Simulation summary

| Crystal | Symmetry | Case | Method | Calculated band gap [eV] | expt. |
|---|---|---|---|---|---|
| strontium gallium arsenide (SrGa2As2) | R-3m, No. 166 | - | DFT-PBEsol | 0.00 | - |
| indium gallium phosphide (In4GaP5) | I-4, No. 82 | - | HISS | 2.11 | Ga0.2In0.8P (alloy, F-43m): band gap 1.54 eV (single crystal, 300 K, direct, absorption) |
| Co-Cu-Bi compound CoCuBi | F-43m, No. 216 | - | HSEsol | 0.00 | - |
| CdGa4Sb4S | R3m | +1.6% uniaxial strain along [11-20] | DFT-HSE06 | 0.67 | - |
| C10H7N3 | P-1 | -1.2% biaxial strain in the (010) plane | HSE06+D3(BJ) | 3.07 | - |
| Pd-Ni-Au compound PdNiAu6 | I4/mmm, No. 139 | biaxially strained by +2% in the (001) plane | DFT-r2SCAN | 0.00 | - |
| ScSb3Se4Te2 | Cm, No. 8 | [010] axis strained uniaxially by -3% | GW (G₀W₀@r2SCAN) | 0.99 | - |
| chalcopyrite copper gallium ditelluride | - | [100] axis strained uniaxially by -1.5% | optB88-vdW | 0.38 | unstrained CuGaTe2 (chalcopyrite, I-42d): band gap 1.18 eV |
| Hf-Fe-Al compound HfFeAl5 | P4/mmm, No. 123 | biaxially strained by -2.4% in the (110) plane | DFT-r2SCAN | 0.00 | - |
| zinc nitride (ZnN6) | C2, No. 5 | pressurized to 6 GPa | DFT-HSE06 | 3.88 | - |
| W3MoSe6Te2 | Pmm2, No. 25 | sheared by +4.5% between the [010] and [001] axes | optB88-vdW | 0.83 | - |
| Y4ZnPdAu2Al8 | Cm | -1.5% uniaxial strain along [001] | DFT-r2SCAN | 0.00 | - |